Calculated properties

We ran PET-OMAD-S (machine-learned potential) on Al5PAsSb3 (Imm2, no. 44) and found that its formation energy from the elements is -0.2 eV atom⁻¹. We ran mBEEF on Na2LiRhCl6 (R3) (remark: doubtful: it includes the strain energy of another functional's geometry) and found that its formation energy from the elements is -1.6 eV atom⁻¹. We ran r²SCAN on CaZnBi (I4/mmm, no. 139) and found that its formation energy from the elements is -0.4 eV atom⁻¹. We ran RPA@r2SCAN on KScSe2 (P-3m1, no. 164) and found that its formation energy from the elements is -1.8 eV atom⁻¹. When B4NP3 (P3m1, no. 156) is calculated with HSE06 (remark: doubtful: it includes the strain energy of another functional's geometry), the formation energy from the elements is -0.3 eV atom⁻¹. When MoRuNi2 (Pmm2, no. 25) is calculated with BLYP (remark: doubtful: it includes the strain energy of another functional's geometry), the formation energy from the elements is 0.0 eV atom⁻¹. We ran r²SCAN on Sc3ZnO (Pm-3m, no. 221) and found that its formation energy from the elements is -1.5 eV atom⁻¹. When Sr2Ru4SiGe3 (Amm2, no. 38) is calculated with PET-OMat-S (machine-learned potential), the formation energy from the elements is -0.5 eV atom⁻¹. When Sr2IrZn (R3m, no. 160) is calculated with optB86b-vdW, the formation energy from the elements is -0.3 eV atom⁻¹. When Pt4SiGe3 (Pm, no. 6) is calculated with AM05 (remark: doubtful: it includes the strain energy of another functional's geometry), the formation energy from the elements is -0.6 eV atom⁻¹. We ran BEEF-vdW on HgZn2Se3 (Cc, no. 9) and found that its formation energy from the elements is -0.5 eV atom⁻¹. We ran LDA on LiYPdSn (F-43m) and found that its formation energy from the elements is -0.9 eV atom⁻¹. When Ga2C (P-3m1, no. 164) is calculated with PBEsol, the formation energy from the elements is 0.5 eV atom⁻¹. When LaTiAu2Ga (I-4m2, no. 119) is calculated with r²SCAN, the formation energy from the elements is -0.6 eV atom⁻¹. When SnPt2S2Se4 (C2) is calculated with r2SCAN+rVV10, the formation energy from the elements is -0.5 eV atom⁻¹. When GaAl4As5 (I-4m2, no. 119) is calculated with PET-OMAD-S+D3(BJ) (machine-learned potential), the formation energy from the elements is -0.3 eV atom⁻¹.